{"compound": "β-Si3N4(0001) with NH2 at 6.0 × 10¹⁴ cm⁻² and NH at 6.0 × 10¹⁴ cm⁻²", "system": "reaction N-SiH2(NEt2)* + N2H4 → N-SiH2(NHNH2)* + HNEt2 (co-reactant's ligand exchange; following N-H* + SiH2(NEt2)2 → N-SiH2(NEt2)* + HNEt2; the grafted Si is bonded to one NH of the surface), in-plane supercell area of 1.50 nm²", "method": "r2SCAN+rVV10", "length of the new Si-N bond in the product [Å]": 1.73}